DFT results

Compound  Theory  Result
P6/mmm BaAg5(10-10) on I-42d CuBSe2(110)  r2SCAN+rVV10  shortest nearest-neighbour distance across the interface 2.27 Å; interface dipole -1.56 eV
ZnFe<sub>2</sub>O<sub>4</sub> (100) on top of MgAl<sub>2</sub>O<sub>4</sub> (100)  r2SCAN+rVV10  shortest nearest-neighbour distance across the interface 1.89 Å
Ru<sub>4</sub>Si<sub>3</sub> (001) on top of CeO<sub>2</sub> (110)  r2SCAN+rVV10  shortest nearest-neighbour distance across the interface 1.69 Å; interface dipole 1.40 eV
WB<sub>2</sub> (0001) on top of CuPN<sub>2</sub> (100)  r2SCAN+rVV10  shortest nearest-neighbour distance across the interface 2.06 Å; interface dipole 0.11 eV
BaCO<sub>3</sub> (100) on top of BeF<sub>2</sub> (10-10)  r2SCAN+rVV10  shortest nearest-neighbour distance across the interface 1.60 Å; interface dipole -1.78 eV
PdSb<sub>2</sub> (100) on top of TeO<sub>2</sub> (101)  r2SCAN+rVV10  shortest nearest-neighbour distance across the interface 2.14 Å; interface dipole 0.09 eV
Ni (111) on top of AuSn (0001)  r2SCAN+rVV10  shortest nearest-neighbour distance across the interface 2.53 Å; work function difference (Ni minus AuSn) 0.14 eV
Au (111) on top of La<sub>2</sub>Hf<sub>2</sub>O<sub>7</sub> (110)  r2SCAN+rVV10  shortest nearest-neighbour distance across the interface 2.21 Å; interface dipole 1.39 eV
NiAl (110) on top of Si<sub>2</sub>N<sub>2</sub>O (110)  r2SCAN+rVV10  shortest nearest-neighbour distance across the interface 1.86 Å; interface dipole -0.34 eV
Rh (110) on top of RbNdSe<sub>2</sub> (0001)  r2SCAN+rVV10  shortest nearest-neighbour distance across the interface 3.09 Å; interface dipole 2.50 eV
Si (111) on top of cubic C (111)  r2SCAN+rVV10  shortest nearest-neighbour distance across the interface 1.95 Å
Ni<sub>3</sub>Se<sub>2</sub> (10-11) on top of SnF<sub>3</sub> (100)  r2SCAN+rVV10  shortest nearest-neighbour distance across the interface 2.03 Å; interface dipole -0.60 eV
Sr<sub>2</sub>Nb<sub>5</sub>O<sub>9</sub> (001) on top of TaRuSb (110)  r2SCAN+rVV10  shortest nearest-neighbour distance across the interface 2.00 Å; interface dipole -3.37 eV
NdMg<sub>2</sub> (100) on top of AlInAs<sub>2</sub> (100) [zincblende (110)]  r2SCAN+rVV10  shortest nearest-neighbour distance across the interface 2.66 Å; interface dipole -1.37 eV
Li<sub>2</sub>O (111) on top of Si<sub>2</sub>N<sub>2</sub>O (100)  r2SCAN+rVV10  shortest nearest-neighbour distance across the interface 1.99 Å
BaSiN<sub>2</sub> (010) on top of Cu<sub>3</sub>NbS<sub>4</sub> (110)  r2SCAN+rVV10  shortest nearest-neighbour distance across the interface 1.96 Å